Computed values

The 193Ir Mössbauer effect in IrHg3K2O6 (C2/m, monoclinic) was studied in r²SCAN, where its Ir Mössbauer shift δ (w.r.t. Ir metal) equals -0.11 mm/s. The 193Ir Mössbauer effect in IrAsS (Pmn2_1, orthorhombic) was studied in r²SCAN, where its Ir Mössbauer shift δ (w.r.t. Ir metal) equals -0.28 mm/s.